First-principles data

According to DD-PBE0, As substituting for Si at the Σ9 (221)[1-10] symmetric tilt grain boundary in diamond-cubic Si (charge state 0, one solute atom per 1.33 nm²) (remark: not checked against measurements; a carrier is delocalized, so it depends on the cell's size; its electronic state is unsure) has a minimum segregation energy over all sites, relative to a substitutional site in bulk Si (negative if bound) of -0.18 eV.